compound & space group & theory & calculated band gap [eV] \\
\hline
Mn4Ni5Cu6Al & P4/mmm & r2SCAN & 0.0 \\